Calculations on a neutral Pt antisite on the Mg site (Pt_Mg) in cubic MgScPtCu (F-43m) (32-atom cell) with r²SCAN yield an electronic density of states near the Fermi level (within about 0.4 eV) of 0.523 states/eV per atom.
Calculations on a neutral Rh-site vacancy (V_Rh) in rhombohedral LaRh2CoGa4 (R-3m) (32-atom cell) with N12 yield an electronic density of states near the Fermi level (within about 0.4 eV) of 0.538 states/eV per atom.
Calculations on a neutral S-on-Te antisite in Hf3S3Se2Te (P3m1) (36-atom cell) with LDA yield an electronic density of states near the Fermi level (within about 0.4 eV) of 0.156 states/eV per atom.
With BEEF-vdW, we obtain for SrPtCuGa2 (Cmme) an electronic density of states near the Fermi level (within about 0.4 eV) of 0.464 states/eV per atom.
Calculations on a neutral Hf-site vacancy (V_Hf) (15-fold site) in trigonal Hf5Mo5Ge6 (P321) (32-atom cell) with LDA yield an electronic density of states near the Fermi level (within about 0.4 eV) of 0.637 states/eV per atom.
Calculations on a neutral Sc interstitial (Sc_i) in orthorhombic Sc4AuGa3 (Pmm2) (32-atom cell) with HSE06 yield an electronic density of states near the Fermi level (within about 0.4 eV) of 0.522 states/eV per atom.
Calculations on Pb substituting for Ga in Ti2ZnGa (P4/mmm) (1 in 8) with HSE06 yield an electronic density of states near the Fermi level (within about 0.4 eV) of 0.610 states/eV per atom.
With PBEsol, we obtain for a Zn substitutional on Mn (Zn_Mn) in tetragonal V2CrMn (P4/mmm) (1 in 8) an electronic density of states near the Fermi level (within about 0.4 eV) of 0.708 states/eV per atom.
Calculations on a neutral Y-site vacancy (V_Y) (3-fold site) in orthorhombic Y5Ir2Sb (Fmmm) (32-atom cell) with HSE06 yield an electronic density of states near the Fermi level (within about 0.4 eV) of 0.655 states/eV per atom.
Calculations on a Ni substitutional on Fe (Ni_Fe) in C15 YbFe2 (1 in 16) with PBEsol+SOC (remark: 4f moments left out) yield an electronic density of states near the Fermi level (within about 0.4 eV) of 1.050 states/eV per atom, a net spin magnetic moment per cell of 24.56 μ_B, a maximum atom-resolved spin moment of 1.738 μ_B and a maximum absolute m_orb over all atomic sites of 0.043 μ_B.
Calculations on a neutral Zn-site vacancy (V_Zn) (site 2 of 2) in tetragonal NbPt12Zn3 (P4/mmm) (32-atom cell) with PBEsol yield an electronic density of states near the Fermi level (within about 0.4 eV) of 0.709 states/eV per atom.
Calculations on a neutral Ti-site vacancy (V_Ti) in tetragonal TiNb2Ga4 (I4/mmm) (28-atom cell) with r²SCAN yield an electronic density of states near the Fermi level (within about 0.4 eV) of 0.431 states/eV per atom.
Calculations on cubic Laves phase YbRh2 with SCAN+rVV10 (remark: 4f moments left out) yield an electronic density of states near the Fermi level (within about 0.4 eV) of 0.904 states/eV per atom, a spin polarization ratio near the Fermi energy of -9.13 % and a maximum atom-resolved spin moment of 0.143 μ_B.
With r²SCAN+rVV10, we obtain for a neutral Mo antisite on the Ni site (Mo_Ni) (next to 2 Mo and 10 Ni) in tetragonal MoNi8 (I4/mmm) (27-atom cell) an electronic density of states near the Fermi level (within about 0.4 eV) of 1.129 states/eV per atom.
With optB88-vdW+U, we obtain for hexagonal GdPd2Ga3 (P6/mmm) an electronic density of states near the Fermi level (within about 0.4 eV) of 0.384 states/eV per atom, a spin polarization ratio near the Fermi energy of -4.28 % and a maximum atom-resolved spin moment of 6.909 μ_B.
With r²SCAN, we obtain for a neutral Zn antisite on the Si site (Zn_Si) in cubic IrRhZnSi (F-43m) (64-atom cell) an electronic density of states near the Fermi level (within about 0.4 eV) of 0.380 states/eV per atom.
With r²SCAN+SOC, we obtain for tetragonal ZrPdAg (P4/nmm) an electronic density of states near the Fermi level (within about 0.4 eV) of 0.599 states/eV per atom.
Calculations on triclinic In3AsSb2 (P1) with r²SCAN yield an electronic density of states near the Fermi level (within about 0.4 eV) of 0.348 states/eV per atom.
Calculations on tetragonal LaRuGeSi2 (I4mm) with SOGGA yield an electronic density of states near the Fermi level (within about 0.4 eV) of 0.377 states/eV per atom.
Calculations on a neutral Si antisite on the C site (Si_C) (site 2 of 8) in monoclinic TaSi7C8 (Cm) (32-atom cell) with r²SCAN+SOC yield an electronic density of states near the Fermi level (within about 0.4 eV) of 0.098 states/eV per atom.
With r²SCAN, we obtain for orthorhombic Lu5Si3O (Fmmm) an electronic density of states near the Fermi level (within about 0.4 eV) of 0.559 states/eV per atom.
With r²SCAN-L, we obtain for a Pt substitutional on Ni (Pt_Ni) in hexagonal Ni2PTe2 (P6_3/mmc) (1 in 12) an electronic density of states near the Fermi level (within about 0.4 eV) of 0.555 states/eV per atom.
Calculations on a C substitutional on Si (C_Si) in 1T-silicon ditelluride (1 in 9) with vdW-DF-C09 yield an electronic density of states near the Fermi level (within about 0.4 eV) of 0.440 states/eV per atom.
With LDA, we obtain for trigonal YNiIn (P31m) an electronic density of states near the Fermi level (within about 0.4 eV) of 0.716 states/eV per atom.